Calculated properties

Al3GaN2As2 (Amm2) was studied in DFT (PBEsol), where its formation energy from the elements equals -0.48 eV/atom.
Within vdW-DF3-opt2, Cd2Zn3S3Se2 (R3m, No. 160) is found to have a formation energy from the elements of -0.69 eV/atom.
Within MS2, SrPtH4 (Immm, No. 71) (remark: doubtful: it includes the strain energy of another functional's geometry) is found to have a formation energy from the elements of -0.53 eV/atom.
MgY2HfO6 (R3, No. 146) was studied in DFT (LDA) (remark: doubtful: it includes the strain energy of another functional's geometry), where its formation energy from the elements equals -3.73 eV/atom.